freestanding (110)-oriented cubic fluorite CeO₂ (Fm-3m) film 8 cation layers thick, replacement of 3 O by 2 N at an areal density of 1 per 42 Å² on each face by r2SCAN+rVV10 (remark: not checked against measurements; the k-mesh can miss a band edge) -> ionisation energy I (mean of top and bottom faces) 4.37 eV, electron affinity referenced to the mean vacuum level of the two surfaces 2.65 eV, calculated band gap (counting any surface states) 1.72 eV
one adsorbed C atom on an Zn(0001) substrate by RPBE (remark: not checked against measurements; the adatom is partly embedded, or the surface buckles under it) -> atomic adsorption energy with respect to the isolated atom (negative means binding) -4.319 eV
a-In-Zn-O (cation ratio In:Zn = 1:1), In atom (bonded to 5 O; 3.79 Å from the defect) at interstitial H (charge -1; as H on metal; nearest metals Zn at 1.6 Å, In at 2.0 Å, Zn at 2.4 Å, Zn at 2.7 Å and Zn at 3.1 Å) by HSE06 on r2SCAN geometries (remark: such values missed their lab check, which had only other elements; a learned potential made the glass; usually not the lowest form at this charge; includes a lasting rearrangement of the glass) -> nuclear quadrupole interaction constant C_Q(¹¹⁵In) 188 MHz
a shorted capacitor of polar (Pca21) ZrO2 (111) between Pd(111) electrodes, 6 cation planes thick, fcc Pd strained to fit the film, abrupt single-domain model, polarization counted from cubic fluorite by r2SCAN+rVV10 (remark: the same calculation in HSE06 missed its lab check) -> electron barrier height for polarization directed away from the interface 2.15 eV, n-type SBH (polarization into the interface) 2.00 eV, Φp (P pointing away from the interface) 2.24 eV, hole barrier height for polarization directed toward the interface 2.39 eV